Computed values

Task: estimate the rev-vdW-DF2 result for the (100) surface of CoSi (space group P213) (outer planes as cut: Si/Co/Co/Si at depths of 0.0/0.1/1.3/1.4 Å) (remark: not checked against measurements).
Answer: electron work function 4.87 eV
In experiments on CoSi (P213), the work function is 4.87 eV (polycrystal).